Computed values

compound, symmetry, experimental value, functional, formation enthalpy [eV per atom]
HfZr₂Ir₃Sb₃, P3m1, -, DFT-r2SCAN, -1.09
PCl₂F, Pnma, -, r2SCAN+D4, -1.38
Pa₂UAl, P4₂/mmc, -, DFT-r2SCAN, -0.06
SrHfF₆, P-31c, -, DFT-HSE06, -4.02
CsNaF2, Pna21, -, DFT-r2SCAN, -2.80
YB₃O₆, Cc, -, DFT-r2SCAN, -2.87
BaAl₂O₄, P6₃22, BaAl2O4 (P63): formation enthalpy -557.88 kcal/mol (298 K), DFT-r2SCAN, -3.32
Tl₂SiTeO₆, P-31c, -, r2SCAN+rVV10, -1.62
RuC₃O₄Br₂, Cm, -, r2SCAN+rVV10, -0.85
Cs₅I₄Br, R-3m, -, r2SCAN+rVV10, -1.84
Li₃GdSb₂, P-3m1, -, DFT-PBE, -0.85
Na2ZnS2, I-42d, -, r2SCAN+rVV10, -1.16
BaNi₂GeP, Pnma, -, r2SCAN+rVV10, -0.72
Ba₄Fe₄O₁₁, Amm2, -, DFT-r2SCAN, -2.29
LiPdRuF₆, P312, -, r2SCAN+rVV10, -2.03
KFe₃SiO₇, P3, -, r2SCAN+U, -2.12